First-principles data

gaseous Zn(SH)2 (name: bis(sulfanyl)zinc) was studied in B2GP-PLYP-D3(BJ)//ωB97X-D3(BJ) (remark: not checked against measurements), where its ionisation energy (vertical) equals 9.78 eV, its adiabatic ionization energy (AIE) equals 9.58 eV, its adiabatic EA equals 0.64 eV and its anion VDE equals 1.73 eV. gaseous AlH(OH)2 (name: hydridodihydroxoaluminium) was studied in r²SCAN-D4//ωB97X-D3(BJ) (remark: not checked against measurements), where its ionisation energy (vertical) equals 11.02 eV. Within r²SCAN-D4//ωB97X-D3(BJ), gaseous AlMe2(PH3) (name: dimethyl(phosphine)aluminium) (remark: not checked against measurements) is found to have an ionisation energy (vertical) of 6.15 eV, an adiabatic ionization energy (AIE) of 5.40 eV, an EA_v of 0.15 eV, an adiabatic EA of 0.51 eV and an anion VDE of 0.79 eV. gaseous AlH(iPr) (name: hydrido(isopropyl)aluminium) was studied in B2GP-PLYP-D3(BJ)//ωB97X-D3(BJ) (remark: not checked against measurements), where its ionisation energy (vertical) equals 7.09 eV, its EA_v equals 0.58 eV, its adiabatic EA equals 0.93 eV and its anion VDE equals 1.18 eV. Within CCSD(T)//ωB97X-D3(BJ), gaseous Re(NMe2) (name: (dimethylamido)rhenium) (remark: not checked against measurements) is found to have an ionisation energy (vertical) of 6.83 eV, an EA_v of 0.53 eV and an adiabatic EA of 0.78 eV. Within PBE0-D3(BJ)//ωB97X-D3(BJ), gaseous TaMe (name: methyltantalum) (remark: not checked against measurements) is found to have an ionisation energy (vertical) of 6.71 eV, an adiabatic ionization energy (AIE) of 6.69 eV, an EA_v of 0.62 eV, an adiabatic EA of 0.68 eV and an anion VDE of 0.76 eV. gaseous ZnHI (name: hydridoiodozinc) was studied in ωB97M-V//ωB97X-D3(BJ) (remark: not checked against measurements), where its ionisation energy (vertical) equals 9.65 eV, its adiabatic ionization energy (AIE) equals 9.50 eV and its adiabatic EA equals 0.49 eV. Within ωB97M-V//ωB97X-D3(BJ), gaseous HfCp2F2 (name: bis(cyclopentadienyl)difluorohafnium) (remark: not checked against measurements) is found to have an ionisation energy (vertical) of 8.76 eV and an adiabatic ionization energy (AIE) of 8.39 eV. gaseous P2H4 (name: diphosphane) was studied in CCSD(T)//ωB97X-D3(BJ), where its ionisation energy (vertical) equals 9.78 eV. Within PBE0-D3(BJ)//ωB97X-D3(BJ), gaseous AlMe3(PMe3) (name: trimethyl(trimethylphosphine)aluminium) (remark: not checked against measurements) is found to have an ionisation energy (vertical) of 8.43 eV and an adiabatic ionization energy (AIE) of 7.54 eV. gaseous Te(OH)(OMe) (name: hydroxo(methoxo)tellurium) was studied in r²SCAN-D4//ωB97X-D3(BJ) (remark: not checked against measurements), where its ionisation energy (vertical) equals 8.24 eV, its adiabatic ionization energy (AIE) equals 7.95 eV, its adiabatic EA equals 1.25 eV and its anion VDE equals 2.51 eV. Within PBE0-D3(BJ)//ωB97X-D3(BJ), gaseous GeBr2I (name: dibromoiodogermyl radical) (remark: not checked against measurements) is found to have an ionisation energy (vertical) of 8.74 eV, an adiabatic ionization energy (AIE) of 7.95 eV and an adiabatic EA of 3.71 eV. gaseous Zr(NH2)2(NMe2) (name: diamido(dimethylamido)zirconium) was studied in B2GP-PLYP-D3(BJ)//ωB97X-D3(BJ) (remark: not checked against measurements), where its ionisation energy (vertical) equals 5.52 eV, its adiabatic ionization energy (AIE) equals 5.48 eV, its adiabatic EA equals 0.20 eV and its anion VDE equals 0.40 eV. Within B2GP-PLYP-D3(BJ)//ωB97X-D3(BJ), gaseous V(O)Me2 (name: dimethyloxovanadium) (remark: not checked against measurements) is found to have an ionisation energy (vertical) of 7.96 eV, an adiabatic ionization energy (AIE) of 7.71 eV, an EA_v of 0.58 eV, an adiabatic EA of 1.33 eV and an anion VDE of 1.68 eV. gaseous GeEt2Cl2 (name: dichlorodiethylgermane) was studied in B2GP-PLYP-D3(BJ)//ωB97X-D3(BJ) (remark: not checked against measurements), where its ionisation energy (vertical) equals 10.09 eV, its adiabatic ionization energy (AIE) equals 9.42 eV, its adiabatic EA equals 0.59 eV and its anion VDE equals 2.58 eV. gaseous Al(CF3) (name: (trifluoromethyl)aluminium) was studied in PBE0-D3(BJ)//ωB97X-D3(BJ), where its ionisation energy (vertical) equals 8.86 eV and its adiabatic ionization energy (AIE) equals 8.48 eV. gaseous Cu(acac)(N2) (name: (acetylacetonato)(dinitrogen)copper) was studied in B2GP-PLYP-D3(BJ)//ωB97X-D3(BJ) (remark: not checked against measurements), where its ionisation energy (vertical) equals 8.30 eV and its adiabatic ionization energy (AIE) equals 7.93 eV. gaseous AlCl(OEt) (name: chloro(ethoxo)aluminium) was studied in r²SCAN-D4//ωB97X-D3(BJ) (remark: not checked against measurements), where its ionisation energy (vertical) equals 8.61 eV, its adiabatic ionization energy (AIE) equals 7.25 eV, its EA_v equals 1.26 eV, its adiabatic EA equals 1.75 eV and its anion VDE equals 2.25 eV. gaseous AlCl2(OtBu) (name: (tert-butoxo)dichloroaluminium) was studied in r²SCAN-D4//ωB97X-D3(BJ) (remark: not checked against measurements; an electronic state is unsure), where its ionisation energy (vertical) equals 9.89 eV. Within r²SCAN-D4//ωB97X-D3(BJ), gaseous TiCl2(OMe)2 (name: dichlorodimethoxotitanium) (remark: not checked against measurements) is found to have an ionisation energy (vertical) of 9.96 eV, an adiabatic ionization energy (AIE) of 9.69 eV, an EA_v of 0.48 eV, an adiabatic EA of 1.24 eV and an anion VDE of 1.77 eV. gaseous c-C4H3F5 (name: 1,1,2,2,3-pentafluorocyclobutane) was studied in r²SCAN-D4//ωB97X-D3(BJ) (remark: this method's mean absolute error is over its lab check's limit), where its ionisation energy (vertical) equals 11.09 eV. Within r²SCAN-D4//ωB97X-D3(BJ), gaseous AlMe2(NH2) (name: amidodimethylaluminium) (remark: this method's mean absolute error is over its lab check's limit) is found to have an ionisation energy (vertical) of 9.13 eV. Within CCSD(T)//ωB97X-D3(BJ), gaseous VBr (name: vanadium monobromide) (remark: not checked against measurements; not a one-electron transition, so may not be a spectrum's first strong band) is found to have an ionisation energy (vertical) of 7.43 eV. gaseous InMeBr2 (name: dibromo(methyl)indium) was studied in PBE0-D3(BJ)//ωB97X-D3(BJ) (remark: not checked against measurements), where its ionisation energy (vertical) equals 9.82 eV, its adiabatic ionization energy (AIE) equals 9.37 eV, its EA_v equals 0.41 eV, its adiabatic EA equals 1.67 eV and its anion VDE equals 2.59 eV. Within CCSD(T)//ωB97X-D3(BJ), gaseous Co(CO)3 (name: tricarbonylcobalt) (remark: spin-contaminated) is found to have an ionisation energy (vertical) of 7.94 eV. Within CCSD(T)//ωB97X-D3(BJ), gaseous IrHCl (name: chlorohydridoiridium) (remark: not checked against measurements) is found to have an ionisation energy (vertical) of 9.13 eV, an adiabatic ionization energy (AIE) of 9.03 eV, an adiabatic EA of 2.72 eV and an anion VDE of 3.07 eV. Within r²SCAN-D4//ωB97X-D3(BJ), gaseous GeF2I2 (name: difluorodiiodogermane) (remark: this method's mean absolute error is over its lab check's limit) is found to have an ionisation energy (vertical) of 9.83 eV. gaseous ZnHF (name: fluorohydridozinc) was studied in PBE0-D3(BJ)//ωB97X-D3(BJ) (remark: not checked against measurements), where its ionisation energy (vertical) equals 12.53 eV, its adiabatic ionization energy (AIE) equals 12.07 eV, its adiabatic EA equals 0.12 eV and its anion VDE equals 1.09 eV. gaseous AlMeI2 (name: diiodo(methyl)aluminium) was studied in ωB97M-V//ωB97X-D3(BJ), where its ionisation energy (vertical) equals 9.50 eV and its adiabatic ionization energy (AIE) equals 9.12 eV. gaseous VO(NH2)3 (name: triamidooxovanadium) was studied in r²SCAN-D4//ωB97X-D3(BJ) (remark: not checked against measurements), where its ionisation energy (vertical) equals 8.50 eV, its adiabatic ionization energy (AIE) equals 8.23 eV, its EA_v equals -0.07 eV, its adiabatic EA equals 0.69 eV and its anion VDE equals 1.41 eV. gaseous AlH2(NH3) (name: amminedihydridoaluminium) was studied in ωB97M-V//ωB97X-D3(BJ) (remark: not checked against measurements), where its ionisation energy (vertical) equals 6.26 eV, its adiabatic ionization energy (AIE) equals 5.37 eV, its AEA to a weakly bound anionic complex of fragments equals 0.43 eV and its vertical detachment energy of the anion (weakly bound fragments) equals 1.58 eV. Within r²SCAN-D4//ωB97X-D3(BJ), gaseous Sn(O)Me (name: methyloxotin) (remark: not checked against measurements) is found to have an ionisation energy (vertical) of 8.87 eV, an adiabatic ionization energy (AIE) including structural rearrangement of the cation of 5.59 eV, an EA_v of 2.01 eV, an adiabatic EA of 2.10 eV and an anion VDE of 2.07 eV.